Simulation summary

Q: What does r²SCAN give for CuPt2RhO6 (space group Cmmm)?
A: The average phonon frequency of the Cu atoms is 155 cm⁻¹, the average phonon frequency of the Pt atoms is 198 cm⁻¹, the average phonon frequency of the Rh atoms is 225 cm⁻¹ and the average phonon frequency of the O atoms is 500 cm⁻¹.

Q: What does r2SCAN+rVV10 give for the barium strontium calcium selenide BaSrCa2Se4 (space group P2/m)?
A: The average phonon frequency of the Ba atoms is 98 cm⁻¹, the average phonon frequency of the Sr atoms is 113 cm⁻¹, the average phonon frequency of the Ca atoms is 167 cm⁻¹ and the average phonon frequency of the Se atoms is 123 cm⁻¹.

Q: What does r²SCAN give for YP5O14 (space group C2/c)?
A: The average phonon frequency of the Y atoms is 185 cm⁻¹, the average phonon frequency of the P atoms is 641 cm⁻¹ and the average phonon frequency of the O atoms is 536 cm⁻¹.

Q: What does r²SCAN give for TmCuB5O10 (space group Ibam)?
A: The average phonon frequency of the Tm atoms is 133 cm⁻¹, the average phonon frequency of the Cu atoms is 210 cm⁻¹, the average phonon frequency of the B atoms is 893 cm⁻¹ and the average phonon frequency of the O atoms is 552 cm⁻¹.

Task: estimate the r2SCAN+rVV10 result for ZnSnSbAs (space group R3m).
Answer: average phonon frequency 137 cm⁻¹, Debye temperature from the mean lattice vibrational frequency 263 K, maximum phonon gap 0 cm⁻¹, zero-point energy correction 25.5 meV per atom and c_v at 298 K 0.251 kJ/(kg K)

Q: What does r2SCAN+rVV10 give for Bi2GeTe4 (space group R-3m)?
A: The average phonon frequency of the Bi atoms is 69 cm⁻¹, the average phonon frequency of the Ge atoms is 86 cm⁻¹ and the average phonon frequency of the Te atoms is 91 cm⁻¹.

Task: estimate the r2SCAN+rVV10 result for Ag3NbTe2S2 (space group Cmm2).
Answer: average phonon frequency of the Ag atoms 91 cm⁻¹, average phonon frequency of the Nb atoms 207 cm⁻¹, average phonon frequency of the Te atoms 114 cm⁻¹ and average phonon frequency of the S atoms 262 cm⁻¹

Q: What does r²SCAN give for Ni2VGa intermetallic (space group Fm-3m)?
A: The average phonon frequency of the Ni atoms is 134 cm⁻¹, the average phonon frequency of the V atoms is 220 cm⁻¹ and the average phonon frequency of the Ga atoms is 183 cm⁻¹.

Task: estimate the r²SCAN result for the silver zinc gallium selenide AgZn2GaSe4 (space group Pm).
Answer: average phonon frequency of the Ag atoms 83 cm⁻¹, average phonon frequency of the Zn atoms 138 cm⁻¹, average phonon frequency of the Ga atoms 165 cm⁻¹ and average phonon frequency of the Se atoms 154 cm⁻¹

Task: estimate the r²SCAN result for Zr3Al (space group Pm-3m).
Answer: average phonon frequency of the Zr atoms 144 cm⁻¹ and average phonon frequency of the Al atoms 245 cm⁻¹

Task: estimate the r²SCAN result for pyrite-type PdAs2.
Answer: average phonon frequency 184 cm⁻¹, Debye temperature from the mean lattice vibrational frequency 353 K, maximum phonon gap 9 cm⁻¹, zero-point energy correction 34.2 meV per atom and c_v at 298 K 0.272 kJ/(kg K)

Q: What does r2SCAN+U give for NiCoP4O12 (space group C2/c)?
A: The average phonon frequency of the Ni atoms is 224 cm⁻¹, the average phonon frequency of the Co atoms is 197 cm⁻¹, the average phonon frequency of the P atoms is 644 cm⁻¹ and the average phonon frequency of the O atoms is 537 cm⁻¹.

Task: estimate the r²SCAN result for Na2Si2O5 (space group P21/c).
Answer: average phonon frequency of the Na atoms 195 cm⁻¹, average phonon frequency of the Si atoms 596 cm⁻¹ and average phonon frequency of the O atoms 509 cm⁻¹

Task: estimate the r²SCAN result for GeSi3O8 (space group P3221).
Answer: average phonon frequency of the Ge atoms 309 cm⁻¹, average phonon frequency of the Si atoms 602 cm⁻¹ and average phonon frequency of the O atoms 533 cm⁻¹

Q: What does r2SCAN+rVV10 give for BSF (space group P21/m)?
A: The average phonon frequency of the B atoms is 684 cm⁻¹, the average phonon frequency of the S atoms is 312 cm⁻¹ and the average phonon frequency of the F atoms is 340 cm⁻¹.

Task: estimate the r2SCAN+rVV10 result for the indium gallium sulfide InGaS3 (space group Cmc21).
Answer: average phonon frequency of the In atoms 119 cm⁻¹, average phonon frequency of the Ga atoms 179 cm⁻¹ and average phonon frequency of the S atoms 254 cm⁻¹